When Ir2Ru3Ca2B4 (space group Fmmm, orthorhombic) is calculated with r2SCAN meta-GGA, the shear modulus is 84 GPa and the Young's modulus is 217 GPa.